{"formula": "RbPb2PBr2", "sg": "P-6m2", "case": "+1% biaxial strain in the (0001) plane", "xc": "RPBE", "lowest zone-centre optic mode frequency (negative when imaginary) [cm-1]": 24.86}
{"formula": "tetragonal Sr2PbRuO6", "sg": "P4/mmm, tetragonal", "xc": "SevenNet-0 (machine-learned potential)", "remark": "without LO-TO splitting", "highest phonon wavenumber at q = 0 (without LO–TO splitting) [cm-1]": 662}
{"formula": "tetragonal Co2NiSi6", "sg": "I4/mmm, tetragonal", "case": "uniaxially strained by -1% along [100]", "xc": "GGA-PBE", "cell length c [Å]": 16.24, "density ρ [g/cm³]": 4.940, "nearest-neighbor distance averaged over all atoms [Å]": 2.309, "min. Si–1NN distance [Å]": 2.295, "longest Si bond length in the first coordination shell [Å]": 2.347, "mean transverse strain ε_trans [%]": 0.314}
{"formula": "SrAl2Te4", "sg": "I422", "case": "on the lattice of BaAl2Te4", "xc": "GGA-PBEsol", "elastic stiffness constant C33 [GPa]": 61.62, "elastic stiffness constant C44 [GPa]": 15.70, "polycrystalline Poisson's ratio ν (Hill average)": 0.235, "longitudinal sound speed in the polycrystalline material [km s⁻¹]": 2.852, "polycrystalline transverse sound velocity [km s⁻¹]": 1.679, "Debye temperature ΘD from the average sound velocity [K]": 171.0}